compound; system; theory; remark; result
a 4-layer stack of GaS in AbbA BccB AbbA BaaB stacking; sites lettered from the bottom, anions in capitals; rev-vdW-DF2; not checked against measurements; "mean electrostatic potential at layer 2's atoms minus layer 1's (from the bottom) -8.8 mV; mean electrostatic potential at layer 3's atoms minus layer 2's (from the bottom) 16.8 mV; mean electrostatic potential at layer 4's atoms minus layer 3's (from the bottom) -7.0 mV"
a 3-layer stack of α-In2Se3-type Ga2Se3 (fourfold side up) in AcBbA BaCcB CbAaC stacking; sites lettered from the bottom, anions in capitals; optB86b-vdW; "not checked against measurements; rough, as the gap is nearly or fully closed"; "mean electrostatic potential at layer 2's atoms minus layer 1's (from the bottom) 493.3 mV; mean electrostatic potential at layer 3's atoms minus layer 2's (from the bottom) 557.4 mV"
WS2, 6 layers, stacked AbA BcB CaC BcB CaC AbA; stacking notation starts at the bottom, capitals mark anions; r2SCAN+rVV10; not checked against measurements; "mean electrostatic potential at layer 2's atoms minus layer 1's (from the bottom) -46.4 mV; electron transfer upward from layer 1 to layer 2 1.64 ×10¹² cm⁻²; mean electrostatic potential at layer 3's atoms minus layer 2's (from the bottom) -54.3 mV; electron transfer upward from layer 2 to layer 3 1.71 ×10¹² cm⁻²; mean electrostatic potential at layer 4's atoms minus layer 3's (from the bottom) 54.6 mV; electron transfer upward from layer 3 to layer 4 -1.74 ×10¹² cm⁻²"
AbA CaC AbA BcB AbA BcB-stacked 6-layer MoS2; stacking notation starts at the bottom, capitals mark anions; r2SCAN+rVV10; not checked against measurements; "mean electrostatic potential at layer 2's atoms minus layer 1's (from the bottom) 61.3 mV; electron transfer upward from layer 1 to layer 2 -1.80 ×10¹² cm⁻²; mean electrostatic potential at layer 3's atoms minus layer 2's (from the bottom) -54.9 mV; electron transfer upward from layer 2 to layer 3 1.78 ×10¹² cm⁻²; mean electrostatic potential at layer 4's atoms minus layer 3's (from the bottom) -55.2 mV; electron transfer upward from layer 3 to layer 4 1.79 ×10¹² cm⁻²"